crystal  space group  case  method  change in relaxation volume upon pair formation [Å³]  greatest distance moved by a host atom [Å]  Cu Bader charge [e]  shortest copper-ruthenium distance [Å]  Cu off-site displacement [Å]  N Bader charge [e]
Ru  P6₃/mmc, hexagonal  interstitial N paired with Cu substituting for Ru, supercell of 96 sites, pair distance 2.02 Å, 2 shared host neighbours, N with 5 neighbouring Ru  r²SCAN  -0.5  0.11  0.22  2.55  0.14  -1.09